ordered Mg0.2Hg0.8S in I-4m2 by MACE-MPA-0 (machine-learned potential) -> volume 26.3 Å³/atom
ordered Sn0.2Ge0.8Se in Cm, under biaxial strain of -3% in the (001) plane, other dimensions fixed by AM05 -> calculated band gap 0.00 eV